BaFe2S4 in No. 87 by DFT-r2SCAN => density of states within about 0.2 eV of the Fermi level 0.620 states/eV per atom
Fe2CoPd in Cmcm by optB88-vdW => density of states within about 0.2 eV of the Fermi level 0.720 states/eV per atom, spin polarisation near the Fermi level -59.36 %, largest spin moment on one atom 2.691 μB
SrCa5 in No. 12, (100) slab, 9.7 Å thick by DFT-r2SCAN => density of states within about 0.2 eV of the Fermi level 1.442 states/eV per atom
FeCo2Si in No. 225, (110) slab, 7.8 Å thick by DFT-PBE => density of states within about 0.2 eV of the Fermi level 0.602 states/eV per atom, spin polarisation near the Fermi level -19.20 %, largest spin moment on one atom 2.907 μB
PtSSe in No. 12 by DFT (LDA) (remark: doubtful) => density of states within about 0.2 eV of the Fermi level 0.140 states/eV per atom
PdNiGaAs in No. 31 by DFT-r2SCAN => density of states within about 0.2 eV of the Fermi level 0.298 states/eV per atom
cobalt disilicide (CoSi2), (111) surface slab, ca. 12 Å thick, outermost silicon exchanged for copper by DFT-PBE => density of states within about 0.2 eV of the Fermi level 0.453 states/eV per atom
rhodium dioxide (RhO2) in No. 136, (110) slab, 12.7 Å thick by optB88-vdW => density of states within about 0.2 eV of the Fermi level 0.788 states/eV per atom